First-principles data

zircon-type ZrSiO$_{4}$, aluminum incorporated on the silicon sublattice next to yttrium incorporated on the zirconium sublattice, charge -1, spin 1/2, about Cs symmetry, nucleus: Si with 4 O at 1.61 to 1.63 Å, 4.02 Å from the atom with the most spin by HSE06 (remark: the isotropic part lacks core polarization) -> ²⁹Si Fermi contact term 0.70 MHz, ²⁹Si anisotropic HFCC A$_{aniso}$ (A∥ = A$_{iso}$ + 2A_aniso) -0.21 MHz
diamond cubic Si, substitutional selenium impurity next to a substitutional selenium impurity, charge +1, spin 1/2, about D3d symmetry, nucleus: Si with 4 Si at 2.35 to 2.36 Å, 4.45 Å from the atom with the most spin, mean of 6 alike by DD-PBE0 on HSE06 geometries (remark: probably depends on the cell's size; sensitive to the k-mesh; rough, as it's sensitive to the k-mesh; the isotropic part lacks core polarization) -> ²⁹Si Fermi contact term -9.22 MHz, ²⁹Si anisotropic HFCC A$_{aniso}$ (A∥ = A$_{iso}$ + 2A_aniso) 0.04 MHz
3C-SiC (F$\bar{4}$3m), magnesium incorporated on the silicon sublattice, 3C polytype, charge +1, spin 3/2, about Td symmetry, nucleus: Si with 4 C at 1.88 Å, 4.61 Å from the atom with the most spin, mean of 12 alike by r2SCAN on HSE06 geometries (remark: the isotropic part lacks core polarization) -> ²⁹Si Fermi contact term 0.02 MHz, ²⁹Si anisotropic HFCC A$_{aniso}$ (A∥ = A$_{iso}$ + 2A_aniso) -0.43 MHz
zircon-type HfSiO$_{4}$, cobalt incorporated on the hafnium sublattice, charge -1, spin 2, about C2v symmetry, nucleus: Si with 4 O at 1.61 to 1.62 Å, 2.79 Å from the atom with the most spin by PBEsol on HSE06 geometries (remark: the isotropic part lacks core polarization) -> ²⁹Si Fermi contact term 2.65 MHz, ²⁹Si anisotropic HFCC A$_{aniso}$ (A∥ = A$_{iso}$ + 2A_aniso) -0.51 MHz
zinc-blende Si$_{0.5}$Ge$_{0.5}$, iron incorporated on the silicon sublattice, an ordered alloy, charge 0, spin 2, about C3v symmetry, nucleus: Si with 4 Ge at 2.38 to 2.41 Å, 3.96 Å from the atom with the most spin, mean of 6 alike by PBEsol on HSE06 geometries (remark: not a gapped ground state in this method; the isotropic part lacks core polarization) -> ²⁹Si Fermi contact term -6.11 MHz, ²⁹Si anisotropic HFCC A$_{aniso}$ (A∥ = A$_{iso}$ + 2A_aniso) -1.12 MHz
alpha-quartz SiO$_{2}$, mercury incorporated on the silicon sublattice, charge +1, spin 3/2, about C1 symmetry, nucleus: Si with 4 O at 1.59 to 1.69 Å, 3.96 Å from the atom with the most spin by DD-PBE0 on HSE06 geometries (remark: a lower, rearranged state exists; the ground state is unsure; the isotropic part lacks core polarization) -> ²⁹Si Fermi contact term 10.6 MHz, ²⁹Si anisotropic HFCC A$_{aniso}$ (A∥ = A$_{iso}$ + 2A_aniso) -0.31 MHz
sinoite (Si$_{2}$N$_{2}$O), boron incorporated on the silicon sublattice next to antisite nitrogen on the oxygen sublattice, charge 0, spin 1, about C1 symmetry, nucleus: Si with 4 N at 1.70 to 1.80 Å, 1.8 Å from the atom with the most spin by DD-PBE0 on HSE06 geometries (remark: the isotropic part lacks core polarization) -> ²⁹Si Fermi contact term 22.7 MHz, ²⁹Si anisotropic HFCC A$_{aniso}$ (A∥ = A$_{iso}$ + 2A_aniso) -0.46 MHz
β-Si$_{3}$N$_{4}$, antisite silicon on the nitrogen sublattice next to titanium incorporated on the silicon sublattice, charge +2, spin 3/2, on the N site with 3 Si at a mean 1.74 Å, about Cs symmetry, nucleus: Si with 3 N at 1.73 to 1.76 Å, 2.56 Å from the atom with the most spin, mean of 2 alike by HSE06 (remark: the ground state is unsure; the isotropic part lacks core polarization) -> ²⁹Si Fermi contact term -60.1 MHz, ²⁹Si anisotropic HFCC A$_{aniso}$ (A∥ = A$_{iso}$ + 2A_aniso) -6.07 MHz